DFT results

At the ωB97M-V//ωB97X-D3(BJ) level, the GaF⁺ + NH2⁻ channel in the electron-impact ion-pair dissociation of gas-phase GaF(NH2) (remark: not checked against measurements) shows a thermochemical threshold energy at 0 K of 11.07 eV.
According to r2SCAN-D4//ωB97X-D3(BJ), the SiO(OH) + Cl⁺ + 2e⁻ channel in the electron ionization of gas-phase SiOCl(OH) (remark: not checked against measurements) has a thermochemical threshold energy at 0 K of 17.44 eV.
At the ωB97M-V//ωB97X-D3(BJ) level, the gas-phase dissociative ionization e⁻ + NEtMe → CH3CH2NCH2 + H⁺ + 2 e⁻ (parent molecule: ethylmethylaminyl radical) (remark: not checked against measurements) shows a thermochemical threshold energy at 0 K of 14.92 eV.
According to PBE0-D3(BJ)//ωB97X-D3(BJ), dissociative electron capture by gaseous MoO2(OH)2 to give MoO(OH)2 + O⁻ (remark: not checked against measurements; a ground state's spin is unsure) has a thermochemical threshold energy at 0 K of 5.00 eV.
At the B2GP-PLYP-D3(BJ)//ωB97X-D3(BJ) level, the gas-phase electron-impact dissociative ionization e + SiF3Br → SiF2Br⁺ + F + 2e (remark: not checked against measurements) shows a thermochemical threshold energy at 0 K of 15.12 eV.
At the ωB97M-V//ωB97X-D3(BJ) level, the gas-phase dissociative electron attachment e⁻ + Ir(EtCp)(CO) → Ir(EtCp)⁻ + CO (remark: not checked against measurements; a ground state's spin is unsure) shows a thermochemical threshold energy at 0 K of 1.72 eV.
According to PBE0-D3(BJ)//ωB97X-D3(BJ), the gas-phase dissociative electron attachment e⁻ + InH2(OiPr) → InH(OiPr)⁻ + H (remark: not checked against measurements) has a thermochemical threshold energy at 0 K of 1.00 eV.
According to PBE0-D3(BJ)//ωB97X-D3(BJ), the gas-phase dissociative ionization e⁻ + ZnMe(SiMe3) → Zn(SiMe3) + CH3⁺ + 2 e⁻ (remark: not checked against measurements) has a thermochemical threshold energy at 0 K of 12.84 eV.
At the r2SCAN-D4//ωB97X-D3(BJ) level, the gas-phase electron-impact dissociative ionization e + MoOBr → MoO⁺ + Br + 2e (remark: not checked against measurements; a ground state's spin is unsure) shows a thermochemical threshold energy at 0 K of 11.79 eV.
According to ωB97M-V//ωB97X-D3(BJ), the gas-phase dissociative electron attachment e⁻ + Si(OMe)2(OEt) → Si(OMe)2 + OEt⁻ (remark: not checked against measurements) has a thermochemical threshold energy at 0 K of 1.03 eV.
At the r2SCAN-D4//ωB97X-D3(BJ) level, the gas-phase dissociative electron attachment e⁻ + 4-MeOC6H4NH2 → C7H7O (SMILES COc1cc[c]cc1) + NH2⁻ (parent molecule: 4-methoxyaniline) (remark: not checked against measurements) shows a thermochemical threshold energy at 0 K of 3.61 eV.
According to r2SCAN-D4//ωB97X-D3(BJ), the gas-phase dissociative ionization e⁻ + Ti(OMe)2 → Ti(OMe) + OCH3⁺ (rearranged) + 2 e⁻ (remark: not checked against measurements; a ground state's spin is unsure) has a thermochemical threshold energy at 0 K of 12.28 eV.
According to PBE0-D3(BJ)//ωB97X-D3(BJ), electron-attachment-induced CO loss from gas-phase FeF2(CO) giving FeF2⁻ (remark: not checked against measurements) has a thermochemical threshold energy at 0 K of -0.88 eV.
According to ωB97M-V//ωB97X-D3(BJ), the gas-phase dissociative electron attachment e⁻ + ZrF2(OH) → ZrF(OH)⁻ + F (remark: not checked against measurements) has a thermochemical threshold energy at 0 K of 6.10 eV.
At the ωB97M-V//ωB97X-D3(BJ) level, the gas-phase dissociative electron attachment e⁻ + SnMe2Br → SnMe2 + Br⁻ (remark: not checked against measurements) shows a thermochemical threshold energy at 0 K of -0.84 eV.
At the B2GP-PLYP-D3(BJ)//ωB97X-D3(BJ) level, e + IrCl(CO)2 → CO + IrCl(CO)+ + 2e (dissociative ionization, gas phase) (remark: not checked against measurements) shows a thermochemical threshold energy at 0 K of 12.04 eV.